the RuCoGeSi (100) surface (space group P2$_{1}$, No. 4) (9.2 Å film) was studied in DFT (LDA), where its near-Fermi-level density of states (DOS, window half-width ≈ 0.2 eV) equals 0.537 states/eV per atom and its largest atomic spin magnetic moment equals 0.000 μ_B.
CaGaN (space group P4/nmm, No. 129) was studied in DFT-PBEsol, where its near-Fermi-level density of states (DOS, window half-width ≈ 0.2 eV) equals 0.146 states/eV per atom.
Within DFT-PBE, the (001) surface of Ni3Al4 (space group C2/m) (13.7 Å film) is found to have a near-Fermi-level density of states (DOS, window half-width ≈ 0.2 eV) of 0.544 states/eV per atom.
Within PW91, the (010) surface of orthorhombic TiNiSi (space group Pnma) (7.3 Å film) is found to have a near-Fermi-level density of states (DOS, window half-width ≈ 0.2 eV) of 1.032 states/eV per atom.
Within rVV10, GeGa$_{2}$Te$_{4}$ (space group R3m, No. 160) (remark: doubtful) is found to have a near-Fermi-level density of states (DOS, window half-width ≈ 0.2 eV) of 0.300 states/eV per atom.
Within rev-vdW-DF2, SnMgTiTe4 (space group R3m) is found to have a near-Fermi-level density of states (DOS, window half-width ≈ 0.2 eV) of 0.519 states/eV per atom, a spin polarization near E$_{F}$ of 54.89 % and a largest atomic spin magnetic moment of 0.390 μ_B.
A (11$\bar{2}$0) surface slab of AuAg (about 9 Å thick ({110} on the underlying cubic axes), with Pd for the outermost Ag) was studied in DFT-PBEsol, where its near-Fermi-level density of states (DOS, window half-width ≈ 0.2 eV) equals 0.344 states/eV per atom.
the CoCu$_{2}$ (110) surface (space group Fm$\bar{3}$m, No. 225) (3.9 Å film) was studied in DFT-PBEsol, where its near-Fermi-level density of states (DOS, window half-width ≈ 0.2 eV) equals 1.578 states/eV per atom, its spin polarization near E$_{F}$ equals -82.70 % and its largest atomic spin magnetic moment equals 1.793 μ_B.
the L10 CoNi (110) surface (10.3 Å film) was studied in DFT-PBEsol, where its near-Fermi-level density of states (DOS, window half-width ≈ 0.2 eV) equals 1.240 states/eV per atom and its largest atomic spin magnetic moment equals 1.886 μ_B.
Within DFT-PBEsol, the RuRh$_{2}$CoAl$_{4}$ (110) surface (space group P4mm, No. 99) (8.3 Å film) is found to have a near-Fermi-level density of states (DOS, window half-width ≈ 0.2 eV) of 0.627 states/eV per atom.
Within revPBE, the (100) surface of InBi (space group P4/nmm) (14.7 Å film) (remark: doubtful) is found to have a near-Fermi-level density of states (DOS, window half-width ≈ 0.2 eV) of 0.464 states/eV per atom.
Within RPBE, the B1 HfC (001) surface (11.6 Å film) is found to have a near-Fermi-level density of states (DOS, window half-width ≈ 0.2 eV) of 0.136 states/eV per atom.
ZrCuSiAs (space group P4/nmm, No. 129) was studied in DFT-PBE, where its near-Fermi-level density of states (DOS, window half-width ≈ 0.2 eV) equals 0.183 states/eV per atom.
the TaW$_{6}$ (010) surface (space group Fmmm, No. 69) (6.7 Å film) was studied in DFT-r2SCAN, where its near-Fermi-level density of states (DOS, window half-width ≈ 0.2 eV) equals 0.826 states/eV per atom.
the fcc Ti (110) surface (14.3 Å film) was studied in revPBE, where its near-Fermi-level density of states (DOS, window half-width ≈ 0.2 eV) equals 1.550 states/eV per atom.
the PdNi$_{2}$ (100) surface (space group Immm, No. 71) (4.0 Å film) was studied in BLYP, where its near-Fermi-level density of states (DOS, window half-width ≈ 0.2 eV) equals 1.676 states/eV per atom, its spin polarization near E$_{F}$ equals -79.80 % and its largest atomic spin magnetic moment equals 0.888 μ_B.
CGeSi4 (space group Imm2) was studied in DFT-PBEsol (remark: doubtful), where its near-Fermi-level density of states (DOS, window half-width ≈ 0.2 eV) equals 0.079 states/eV per atom.
Within DFT-PBE, the RhAl$_{3}$ (11$\bar{2}$0) surface (space group P$\bar{6}$m2, No. 187) (8.7 Å film) is found to have a near-Fermi-level density of states (DOS, window half-width ≈ 0.2 eV) of 0.556 states/eV per atom.
the Heusler VMn$_{2}$Al (110) surface (4.1 Å film) was studied in DFT-PBEsol (remark: doubtful), where its near-Fermi-level density of states (DOS, window half-width ≈ 0.2 eV) equals 0.865 states/eV per atom, its spin polarization near E$_{F}$ equals -42.77 % and its largest atomic spin magnetic moment equals 2.049 μ_B.
Within DFT (LDA), the TiSe (10$\bar{1}$0) surface (space group P6$_{3}$/mmc, No. 194) (11.6 Å film) is found to have a near-Fermi-level density of states (DOS, window half-width ≈ 0.2 eV) of 0.924 states/eV per atom.
Within DFT-PBEsol, GeSiCSn (space group R3m, No. 160) is found to have a near-Fermi-level density of states (DOS, window half-width ≈ 0.2 eV) of 0.051 states/eV per atom.
A (110) surface slab of Mo (about 9 Å thick, with W for the outermost Mo) was studied in WC, where its near-Fermi-level density of states (DOS, window half-width ≈ 0.2 eV) equals 0.748 states/eV per atom.
The (110) surface of CrMnTe2 (space group P4/mmm) (11.5 Å film) was studied in DFT (LDA), where its near-Fermi-level density of states (DOS, window half-width ≈ 0.2 eV) equals 0.564 states/eV per atom, its spin polarization near E$_{F}$ equals 23.53 % and its largest atomic spin magnetic moment equals 4.434 μ_B.
the WMo$_{2}$ (001) surface (space group I4/mmm, No. 139) (9.4 Å film) was studied in DFT-PBE, where its near-Fermi-level density of states (DOS, window half-width ≈ 0.2 eV) equals 0.926 states/eV per atom.